Calculated properties

compound, symmetry, theory, shear modulus [GPa], Young's modulus [GPa]
Zr₆As₂O, C2/m, DFT-PBEsol, 69, 178
MnMg₃Te₄, P-4m2, DFT-r2SCAN, 13, 36
La₃B₂N₃, P2/m, DFT-r2SCAN, 69, 170
CuLaO₃, R-3c, DFT-r2SCAN, 69, 183
clinopyroxene MgCaGe₂O₆, -, DFT-r2SCAN, 59, 148
Zr₂₇PTe₂₆, P-6m2, DFT-r2SCAN, 63, 156
Cu₁₅La₁₆LiSb₃₂, I-42m, r2SCAN+rVV10, 32, 83
Ni₇O₈, Fm-3m, r2SCAN+U+rVV10, 101, 258